- vanadium diantimonide(101) slab in No. 140, 10.5 Å slab: LDA (remark: doubtful: it includes the strain energy of another functional's geometry) surface energy 0.90 J/m2